Simulation summary

When a slab model of the (001) surface of zirconium disulphide (ZrS₂) (approximately 13 Å thick) is calculated with HISS+SOC, the computed lowest direct bandgap is 1.616 eV.
When the NaAcPo₂ (112̄0) surface (space group #166) (9.6 Å thin film) is calculated with HSE06, the computed lowest direct bandgap is 1.984 eV.